{"formula": "WO3", "sg": "P63/mcm", "case": "neutral W vacancy, 24-atom cell, O-rich", "xc": "r2SCAN+rVV10", "defect formation enthalpy ΔHf [eV]": 4.29}
{"formula": "ScHfZr2N4", "sg": "P2/m", "case": "neutral C interstitial defect, 32-atom cell, chemical potentials of the pure elements", "xc": "HSE06 hybrid DFT", "remark": "doubtful: it includes the strain energy of another functional's geometry", "defect formation enthalpy ΔHf [eV]": 4.40}
{"formula": "rock-salt KH", "case": "neutral H vacancy defect, 32-atom supercell, H-rich conditions", "xc": "DFT (PBEsol)", "defect formation enthalpy ΔHf [eV]": 1.06}
{"formula": "β-ThSi2", "case": "neutral Si vacancy defect, 24-atom supercell, Si-rich conditions", "xc": "TM", "remark": "doubtful: it includes the strain energy of another functional's geometry", "defect formation enthalpy ΔHf [eV]": 0.83}
{"formula": "La2Ir3PdSi4", "sg": "P-4m2", "case": "neutral Si vacancy (site 1 of 3), 30-atom cell, from the pure elements", "xc": "r2SCAN-L", "remark": "doubtful: it includes the strain energy of another functional's geometry", "defect formation enthalpy ΔHf [eV]": 2.04}
{"formula": "Cu6InGa", "sg": "P-6m2", "case": "neutral antisite In on the Cu sublattice (site 2 of 2), 24-atom cell, chemical potentials of the pure elements", "xc": "DFT-LDA", "remark": "doubtful: it includes the strain energy of another functional's geometry", "defect formation enthalpy ΔHf [eV]": 0.50}
{"formula": "ZrAgCu", "sg": "P-6m2", "case": "neutral antisite Zr on the Ag sublattice, 36-atom cell, chemical potentials of the pure elements", "xc": "GAM", "remark": "doubtful: it includes the strain energy of another functional's geometry", "defect formation enthalpy ΔHf [eV]": 1.27}
{"formula": "HfTa2Nb3N6", "sg": "P-6m2", "case": "neutral C interstitial defect, 48-atom cell, chemical potentials of the pure elements", "xc": "DFT (PBEsol)", "defect formation enthalpy ΔHf [eV]": 5.23}
{"formula": "Sr2Pt3AuAs4", "sg": "P-4m2", "case": "neutral Sr-on-Au antisite, 40-atom cell, from the pure elements", "xc": "OFR2", "remark": "doubtful: it includes the strain energy of another functional's geometry", "defect formation enthalpy ΔHf [eV]": -0.55}
{"formula": "TlYbS2", "sg": "R-3m", "case": "neutral H interstitial, 28-atom cell, from the pure elements", "xc": "r2SCAN meta-GGA", "defect formation enthalpy ΔHf [eV]": 1.90}
{"formula": "Hf3Nb3TiC7", "sg": "Cm", "case": "neutral Hf vacancy defect (site 3 of 3), 42-atom cell, chemical potentials of the pure elements", "xc": "HSE06 hybrid DFT", "remark": "doubtful: it includes the strain energy of another functional's geometry", "defect formation enthalpy ΔHf [eV]": 8.62}
{"formula": "Sc4Pt2PdCu", "sg": "R-3m", "case": "neutral antisite Cu on the Pd sublattice, 32-atom cell, chemical potentials of the pure elements", "xc": "HSE06 hybrid DFT", "remark": "doubtful: it includes the strain energy of another functional's geometry", "defect formation enthalpy ΔHf [eV]": 1.41}
{"formula": "Ge5Si7", "sg": "P2", "case": "neutral native Ge interstitial, 48-atom supercell, Ge-rich conditions", "xc": "SevenNet-l3i5 (machine-learned potential)", "defect formation enthalpy ΔHf [eV]": 3.29}
{"formula": "KCu3Se2", "sg": "C2/m", "case": "neutral native K interstitial, 36-atom cell, chemical potentials of the pure elements", "xc": "DFT-LDA", "remark": "doubtful: it includes the strain energy of another functional's geometry", "defect formation enthalpy ΔHf [eV]": 0.92}
{"formula": "Mo3VTe8", "sg": "P-6m2", "case": "neutral antisite vanadium on the Te sublattice (site 1 of 4), 36-atom cell, chemical potentials of the pure elements", "xc": "SOGGA", "remark": "doubtful: it includes the strain energy of another functional's geometry", "defect formation enthalpy ΔHf [eV]": 3.01}
{"formula": "La2Au3Al4Ge", "sg": "P-4m2", "case": "neutral native La interstitial, 30-atom cell, chemical potentials of the pure elements", "xc": "MACE-MPA-0 (machine-learned potential)", "defect formation enthalpy ΔHf [eV]": 3.25}